Calculated properties

r2SCAN run on hexagonal WOs3B (P6_3/mmc) finished: shear modulus = 142 GPa, Young's modulus = 378 GPa
r2SCAN run on orthorhombic cobalt digermanide (Cmce) finished: net moment = 0.00 μB per atom
a learned potential, on a structure that the potential relaxed and DFT didn't run on Li9Sn2Si (P-6m2) finished: volume by a learned potential, on a structure that it relaxed and DFT didn't = 16.34 Å³ per atom, formation energy by a learned potential, on a structure that it relaxed and DFT didn't = -0.351 eV per atom, energy above rivals by a learned potential, on a structure that it relaxed and DFT didn't = 30 meV per atom
r2SCAN run on orthorhombic MgIr5Zn2B2 (Cmmm) finished: energy of formation = -0.37 eV per atom